Computed values

We ran r2SCAN on Cu2ZnTiS4 in I-4 and found that its theoretical density is 4.06 g cm⁻³, its decomposition energy (negative if stable) is 36 meV atom⁻¹ and its E_coh is 4.12 eV per atom.
We ran PBEsol on TiTa3C2N2 in R-3m and found that its theoretical density is 12.78 g cm⁻³, its decomposition energy (negative if stable) is 62 meV atom⁻¹ and its Fermi-level density of states is 0.35 per eV per atom.